DFT results

Within PET-OMat-S (machine-learned potential), TaW2MoN4 in Amm2 is found to have a formation energy of -0.53 eV atom⁻¹.

the ordered Ta0.25Nb0.75(110) surface in Fm-3m (film 11.7 angstroms in thickness) was studied in WC (remark: doubtful: it includes the strain energy of another functional's geometry), where its γ_surf equals 2.44 J m⁻².